Calculated properties

At the PET-OMat-S (machine-learned potential) level, NiCoAl₅ (R3m, #160) shows a lowest Γ-point phonon frequency excluding acoustic modes (imaginary reported as negative) of 59.81 cm^-1.

At the GGA-PBE level, MgZnW₂O₈ (P2, #3) (+2.4% uniaxial strain along [001]) shows an electron band mass of 2.22 m₀.

According to GGA-PBE, Mg₂Cd₂HgSe₅ (P3m1, #156) (+3% biaxial strain in the (11-20) plane) has an atomic volume of 29.8 Å³ per atom.

At the mBJ level, Al₂O₃ (aluminum oxide) (R3̄, #148) (-4.5% biaxial strain in the (0001) plane, other dimensions held) shows a calculated lowest direct bandgap of 8.555 eV. Measurements on unstrained Al2O3 (sapphire, R-3c) find a band gap of 9.0 eV.